Computed values

According to DFT-LDA, neutral v_Pd in AlPdV6 in Pm-3, no. 200 (32-atom cell) has a density of states N(E) averaged over approximately EF ± 0.4 eV of 1.389 states/eV per atom.
According to r2SCAN+SOC, CaMgAu4In2 in R-3m has a density of states N(E) averaged over approximately EF ± 0.2 eV of 0.304 states/eV per atom.
According to DFT (PBEsol), S substituting for O (4-fold site) in BaCoSe2O8 in R-3 (1 in 24) has a net spin magnetic moment per cell of 9 μ_B and a largest single-site spin moment (m_max) of 2.528 μ_B.
According to DFT (PBEsol), K2AsOF5 in I4mm, no. 107 has a single-crystal elastic constant C44 of 9.23 GPa, a highest Gamma-point phonon wavenumber of the calculated cell of 851.5 cm-1, a ν_VRH of 0.302, a speed of sound (longitudinal, polycrystalline) of 3.223 km/s, a transverse wave speed cT in a polycrystalline solid of 1.717 km/s and a Debye temperature ΘD from the average sound velocity of 228.6 K.